Computed values

formula & case & functional & remark & (+3/+2) level relative to the valence band maximum [eV] & (+3/+2) level's depth below the conduction band minimum [eV] \\
\hline
monoclinic HfO₂ & Ru at an interstitial site (Ruᵢ), net spin 1 μB at charge +3 and 2 μB at charge +2 & HISS & the spin is unsure; this method missed its lab check & 2.26 & 4.32 \\